First-principles data

Compound & Space group & System & Method & Average distance from each atom to its closest neighbor [Å] & Film thickness (nucleus to nucleus) [Å] & Shortest interatomic distance [Å] \\
\hline
Tl$_2$Cu$_2$HfS$_4$ & C2/m & (010) facet, 3.7 Å thick layer & r2SCAN meta-GGA & 2.419 & 3.189 & 2.226 \\